| compound | space group | case | method | remark | result |
|---|---|---|---|---|---|
| monoclinic Ga8TaTe7 | No. 6 | intermediate pair configuration | SCAN+rVV10 | doubtful: it includes the strain energy of another functional's geometry | interaction energy of the pair (negative for attraction) -1.342 eV |
| SnS2 | Fd-3m | Mo substituting for Sn, 1 in 16 | LDA | - | net spin moment of the cell 2.001 μB; largest spin moment on one atom 1.207 μB |
| AuSn4 | - | (010) thin film, ~12 Å thick | HSE06 | - | work function 4.1 eV |
| (11-20) hexagonal TiZnGa surface | No. 187 | 4.2 Å slab | r2SCAN+SOC | - | density of states within about 0.2 eV of the Fermi level 1.179 states/eV per atom |
| Mg4PdZn2 | R-3m | - | r2SCAN | - | lattice constant a 4.537 Å; lattice constant c 21.75 Å; density 4.296 g/cm³; mean distance to the nearest neighbour 2.718 Å; shortest distance between two atoms 2.691 Å |
| (10-10) trigonal CoAg surface | No. 164 | 9.3 Å slab | HSE06 | - | theoretical band gap 0.0 eV |
| PtNi2Si3 | R3m | neutral Si-on-Pt antisite, 24-atom cell | r2SCAN | - | mean outward shift of the defect site's first shell of neighbours -0.058 Å; largest shift of a host atom 0.305 Å |
| cubic Si | No. 206 | substitutional chromium (Cr_Si), site fraction 1/64 | r2SCAN | - | lattice constant a 6.639 Å; mean distance from the doped site to its 4 nearest neighbours 2.442 Å; change in volume per atom -0.356 % |
| monoclinic Ti3Pt4Si4 | No. 12 | neutral platinum on the titanium site (Pt_Ti) (13-fold site), 33-atom simulation cell | vdW-DF3-opt2 | - | density of states within about 0.4 eV of the Fermi level 0.572 states/eV per atom |
| Zr2TiGeO8 | Imm2 | - | PBEsol | - | formation energy -2.9 eV per atom |
| monoclinic Pb4Cd3SeTe6 | No. 12 | tin-on-lead substitution (Sn_Pb) (next to 2 Se and 4 Te), x_Sn = 8.33% | HSE06 | - | theoretical widest gap near the Fermi level 0.357 eV; theoretical gap between filled and empty levels 0.357 eV |
| monoclinic ZrSeTe | No. 8 | - | rVV10 | - | volume 29 Å³ per atom |
| orthorhombic YZr5In6 | No. 71 | - | PBEsol | - | elastic Debye temperature 292.2 K |
| Co2FeSi | P4/mmm | Ni substituting for Fe, 1 in 8 | PBEsol+DMFT | - | largest lasting moment of a d shell in the paramagnet 2.391 μB; largest instantaneous moment of a d shell 2.632 μB |
| cubic VMnRuZn | No. 216 | - | r2SCAN | doubtful | lattice constant a 5.976 Å |
| (100) tetragonal Sr6MgAg surface | No. 139 | 5.7 Å slab | HSE06 | doubtful | density of states within about 0.2 eV of the Fermi level 0.999 states/eV per atom |
| Ba2Au4In3Sb | P-4m2 | neutral Au vacancy (site 1 of 3), 30-atom cell, from the pure elements | r2SCAN | - | formation energy 0.8 eV |
| tetragonal MgLa3Al2 | No. 123 | - | r2SCAN+SOC | - | theoretical band gap 0.0 eV |
| tetragonal AgAl | No. 107 | - | r2SCAN | - | lattice constant a 4.001 Å; lattice constant c 24.66 Å |
| tetragonal WMn2Pt9 | No. 123 | neutral interstitial hydrogen atom (H_i), 24-atom simulation cell | rMS-RPBEl | - | density of states within about 0.4 eV of the Fermi level 0.622 states/eV per atom; spin polarisation near the Fermi level 20.33 %; net spin moment of the cell 19.88 μB; largest spin moment on one atom 4.110 μB |
| (110) tetragonal ordered CoGe0.2Si0.8 surface | No. 83 | 9.1 Å slab | r2SCAN | - | density of states within about 0.2 eV of the Fermi level 0.471 states/eV per atom |
| monoclinic TaMn2S6 | No. 12 | two-dimensional (2D) nanosheet, 2-layer | r2SCAN | - | density of states within about 0.2 eV of the Fermi level 0.375 states/eV per atom; spin polarisation near the Fermi level -51.26 %; largest spin moment on one atom 2.824 μB |
| (010) orthorhombic PrAuAl surface | No. 62 | 4.5 Å slab | PBEsol | - | density of states within about 0.2 eV of the Fermi level 2.904 states/eV per atom; spin polarisation near the Fermi level 77.12 %; largest spin moment on one atom 2.342 μB |
| SrRu2GeAs | I4mm | (100) surface, 6.3 Å film | MS-PBEl | - | density of states within about 0.2 eV of the Fermi level 0.861 states/eV per atom |